Simulation summary

AgCu2I4 (C2) was studied in r²SCAN, where its electronic density of states near the Fermi level (within about 0.4 eV) equals 0.772 states/eV per atom.
Within WC, GeRh3Y2 (R-3m) is found to have an electronic density of states near the Fermi level (within about 0.4 eV) of 0.531 states/eV per atom.
Within GGA-PBEsol, neutral v(Ca) in Al2AuCaPt (P4/nmm) (30-atom cell) is found to have an electronic density of states near the Fermi level (within about 0.4 eV) of 0.496 states/eV per atom.
alpha-Cr2Ti was studied in HSE, where its electronic density of states near the Fermi level (within about 0.4 eV) equals 0.382 states/eV per atom.
Al3LaSi (I4mm) was studied in GGA-PBEsol, where its electronic density of states near the Fermi level (within about 0.4 eV) equals 0.465 states/eV per atom.
Within GGA-PBEsol, Mg(Sc) in Ga5MoSc2 (I4mm) (1 in 8) is found to have an electronic density of states near the Fermi level (within about 0.4 eV) of 0.410 states/eV per atom.
Within r2SCAN+SOC, Sc(Nb) (next to 3 In, 12 Mn and 1 Nb) in FeInMn7Nb3 (P3m1) (1 in 9) is found to have an electronic density of states near the Fermi level (within about 0.4 eV) of 1.155 states/eV per atom.
AuC2SiV4 (P-6m2) was studied in GGA-PBEsol, where its electronic density of states near the Fermi level (within about 0.4 eV) equals 0.684 states/eV per atom.
BiO2Y2 (I4/mmm) was studied in HSE, where its electronic density of states near the Fermi level (within about 0.4 eV) equals 0.107 states/eV per atom.
Neutral In(Pd) in BiIn2NiPd (P3m1) (30-atom cell) was studied in HSE, where its electronic density of states near the Fermi level (within about 0.4 eV) equals 0.355 states/eV per atom.
O(N) (next to 3 Mo and 3 Ru) in CrMo2N4Ru (P-3m1) (1 in 16) was studied in GGA-PBEsol, where its electronic density of states near the Fermi level (within about 0.4 eV) equals 0.642 states/eV per atom, its spin polarization around the Fermi energy equals 0.42 %, its total magnetization of the cell equals 0.286 μB and its maximum spin magnetic moment on a single atom equals 1.013 μB.
NiTi2 (Fd-3m) was studied in LDA, where its electronic density of states near the Fermi level (within about 0.4 eV) equals 1.511 states/eV per atom.